Computed values

- amorphous SiO2 after drying, with exposed, strained Si and a free OH coverage of 1.4 per nm², MoCl5 adsorbed on a full inhibitor layer of aniline (bound by aniline → C6H6N* + H*; 1.4 per nm²), less one molecule per cell,, in-plane cell area 1.45 nm², pressure of the gas 10 Pa: transition-state theory on rev-vdW-DF2//r2SCAN+rVV10 (remark: not checked against measurements; one patch of a glass that a learned potential made; the slab has a lower form; with estimated vibrations) log10 of the equilibrium fractional coverage by the intact molecule at 400 °C, ignoring reactions -8.9